Simulation summary

## Y₄SiN₃ [P6₃/mmc]
r2SCAN results
g(EF): 0.14 per eV per atom

## Sc2V2Ge2C [I4/mmm]
r2SCAN results
g(EF): 0.49 per eV per atom

## LaAuS [R3̄m]
r²SCAN+rVV10 results
g(EF): 0.33 per eV per atom

## Pd₂AuO₄ [I4₁/a]
r2SCAN results
g(EF): 0.18 per eV per atom